We ran r2SCAN+D3(BJ) on a sheet of ReSeTe (P-1) (2 layers) and found that its hole mass (harmonic mean over directions) is 0.901 m_e.
When Mg6TeSe5 (C2/m) is calculated with PET-OMat-S (machine-learned potential), the bulk modulus is 55 GPa.
When a vanadium substitutional on Pd in δ-Pd2Al3 (site fraction 1/18) is calculated with MS-PBEl, the density of states within about 0.4 eV of the Fermi level is 0.275 states/eV per atom, the spin polarisation near the Fermi level is 2.59 %, the net spin moment of the cell is 3.307 μB and the largest spin moment on one atom is 2.376 μB.
We ran LDA on the In4AsSb3(010) surface (C2/m) (film 6.2 angstroms in thickness) and found that its work function is 4.56 eV.
When a (111) slab of Mg2Sc6O (magnesium scandium oxide) (Fm-3m) (film 20.8 angstroms in thickness) is calculated with PBEsol, the surface energy is 1.27 J/m2.
When a neutral Se vacancy (site 5 of 6) in YTlP2Se6 (P21) (40-atom cell, from the pure elements) is calculated with PBEsol, the formation energy is 1.26 eV.
We ran HSE06 on a Cl substitutional on O (site 2 of 3) in Ba3Ru2O7 (barium ruthenium oxide) (I4/mmm) (7.14% Cl doping) and found that its density of states within about 0.4 eV of the Fermi level is 0.026 states/eV per atom, its spin polarisation near the Fermi level is -91.12 %, its net spin moment of the cell is 9 μB and its largest spin moment on one atom is 1.855 μB.
When a (111) film of intermetallic AuGa2 (thickness ≈ 10 Å, In substituted for the outermost Ga) is calculated with PBEsol, the mean distance to the nearest neighbour is 2.661 Å, the height between the outermost atoms is 9.482 Å and the distance from a replaced site to the nearest atom of the rest of the film is 2.769 Å.
We ran mBEEF on a (010) slab of RuCrO4 (ruthenium chromium oxide) (Cmmm) (film 9.6 angstroms in thickness) (remark: doubtful) and found that its net magnetic moment is 0.46 μB/atom.
When Ca3SbBr3 (Pm-3m) is calculated with PBEsol, the formation energy is -1.79 eV/atom.
When As substituting for S in InGaSSe (C2/m) (1 in 6) is calculated with GAM (remark: doubtful), the net spin moment of the cell is 0.333 μB and the largest spin moment on one atom is 0.084 μB.
When a Se substitutional on O (next to 1 Cu) in Ba2CuO3 (barium copper oxide) (Immm) (site fraction 1/15) is calculated with r2SCAN, the density of states within about 0.4 eV of the Fermi level is 0.124 states/eV per atom.
We ran HSE06 on neutral H in an interstitial position in NaSrVF6 (sodium strontium vanadium fluoride) (P312) (27 atoms per supercell) and found that its calculated gap between filled and empty levels is 0.724 eV, its net spin moment of the cell is 7 μB and its largest spin moment on one atom is 2.348 μB.
We ran PBEsol on a (110) slab of NbRhSb (niobium rhodium antimonide) (F-43m) (film 10.9 angstroms in thickness) and found that its net magnetic moment is 0.02 μB/atom.
We ran M05 on P substituting for Te (site 2 of 2) in Cd5ZnS4Te2 (P3m1) (1 in 8) and found that its calculated gap between filled and empty levels is 0.000 eV.
We ran HSE06 on the (100) surface of Cs2TlVSe4 (I-42m) (12.7 Å film) and found that its surface energy is 0.14 J/m2.
When a neutral Sb vacancy (4-fold site) in Ba2Pd4GaSb3 (P-4m2) (30-atom cell) is calculated with r2SCAN, the density of states within about 0.4 eV of the Fermi level is 0.560 states/eV per atom.
We ran HSE06+D3(BJ) on a sheet of TaWS4 (Pmmn) (3 layers) and found that its work function is 6.11 eV.
We ran PBEsol on the (10-10) surface of Nb2CoNi3 (P63/mmc) (8.2 Å film) and found that its net magnetic moment is 0.06 μB/atom.
We ran HLE16 on Ga5As4Sb (I-4) and found that its calculated widest gap near the Fermi level is 0.504 eV and its calculated gap between filled and empty levels is 0.504 eV.
We ran PBEsol on a Sb substitutional on As (site 1 of 2) in Hf2As (hafnium arsenide) (P31m) (site fraction 1/9) and found that its substitution energy is 1.68 eV.
Measurements on HfSiO4 (amorphous) find a band gap of 6.0 eV. We ran M11 on zircon-type HfSiO4 and found that its calculated widest gap near the Fermi level is 13.04 eV and its calculated gap between filled and empty levels is 13.04 eV.
When NaCa3Ta4N8 (sodium calcium tantalum nitride) (R-3m) is calculated with PBEsol, the density of states within about 0.4 eV of the Fermi level is 0.287 states/eV per atom and the energy of mixing from CaTaN2 and NaTaN2 in the R-3m structure is -4.764 meV/atom.
We ran r2SCAN on the (100) surface of Ba2MgBi2 (Cmc21) (9.9 Å film) and found that its surface energy is 0.65 J/m2.
We ran HSE06 on a neutral O monovacancy (site 7 of 8) in HfTa2TiO8 (hafnium tantalum titanium oxide) (Cm) (36 atoms per supercell) (remark: doubtful: the average over energy may be far from the value at the Fermi level itself, and can even change the other way) and found that its density of states within about 0.4 eV of the Fermi level is 0.111 states/eV per atom.
When TiCl2 (titanium chloride) (Fmm2) is calculated with rev-vdW-DF2, the volume is 19.3 Å³/atom.
When AgSbH6 (Fm-3m) is calculated with SevenNet-0 (machine-learned potential), the shear modulus (Hill average) is 15.43 GPa, the Young's modulus (Hill average) is 44.18 GPa, the elastic constant C11 is 158.1 GPa, the elastic constant C12 is 81.61 GPa, the elastic constant C44 is 7.51 GPa and the highest zone-centre vibration of the computed cell is 2212 cm⁻¹.
When the (010) surface of InPd4Sb3 (Imm2) (11.2 Å film) is calculated with r2SCAN, the mean distance to the nearest neighbour is 2.676 Å and the shortest distance between two atoms is 2.594 Å.
When a Ru substitutional on Fe in FeCo2NiB4 (iron cobalt nickel boride) (Pm) (site fraction 1/4) is calculated with HSE06, the substitution energy is -0.98 eV.
We ran PET-MAD-S 1.6 (machine-learned potential) on Ge5Sn2C (Cmm2) and found that its volume is 22.3 Å³/atom.
When a neutral Mg-on-Zn antisite (site 1 of 4) in MgCd2Zn4Te7 (R3m) (42-atom cell, from the pure elements) is calculated with WC (remark: doubtful: it includes the strain energy of another functional's geometry), the formation energy is -0.96 eV.
When Cs2NiCl5 (cesium nickel chloride) (I4mm) is calculated with HSE06, the volume is 34.6 Å³/atom.